H2S adsorbed on bare MgO(100), coverage 0.71 per nm², reacted: split into SH (on Mg) and H (on O), 1 S-H bond opened | ωB97M-V//r²SCAN+rVV10 (remark: not checked against measurements; other products may be lower) | reactive adsorption energy E_ads vs. gas-phase adsorbate (more negative = stronger binding) -0.55 eV
Al(N(CH3)2)Cl2 adsorbed on Al/Co-terminated CoAl(110) | RPBE//rev-vdW-DF2 (remark: the same calculation in rev-vdW-DF2 missed its lab check; some starts fell apart, so it may be short-lived) | adsorption energy ΔE_ads (exothermic negative) -0.94 eV | formation energy referenced to solid Al and gas-phase CH4, NH3, HCl and H2 -0.92 eV
α-cristobalite SiO2(101) with 4.9 single silanols per nm², reaction O-H* + SiPh(OMe)3 → O-SiPh(OMe)2* + MeOH (first ligand exchange), 1.63 nm² cell | r²SCAN+rVV10 (remark: this method missed its lab check on barriers; a higher saddle may lie on the way) | activation barrier relative to the adsorbed state 1.13 eV | ΔE‡ measured from the infinitely separated reactants -0.04 eV | backward barrier from the adsorbed products 1.02 eV | overall activation energy, largest rise from any state to a later one, with desorption included 1.13 eV
O interstitial in amorphous In-Ga-Zn-O (In:Ga:Zn = 3:1:1), site whose q = 0 relaxed structure is a peroxide, cation distances 2.23 Å (In) and 2.26 Å (In) for one O, 2.08 Å (In) and 2.14 Å (Ga) for the other | r2SCAN (remark: a learned potential made the glass; not checked against measurements, and a related check on crystals missed; a single hole may be bound too weakly; one site in one model) | acceptor level (0/−1) below Ec -0.23 eV | double acceptor level (−1/−2) below Ec 0.38 eV | acceptor ionization energy (0/−1) 1.53 eV | double acceptor level (−1/−2) above Ev 0.93 eV